First-principles data

r2SCAN+rVV10 gives α-PbO2-type TiO2 with 1 In for Ti and 1 Sb for Ti in 8 formula units (lowest arrangement found, stress-free, space group C2) (remark: not checked against measurements; the α-PbO2-type cell's phonons weren't tested) an average length of the bonds to indium of 2.125 Å, an In-site ECoN of 5.8, an average length of the bonds to titanium of 1.943 Å, a Ti-site ECoN of 5.5, an average length of the bonds to antimony of 1.977 Å and a Sb-site ECoN of 6.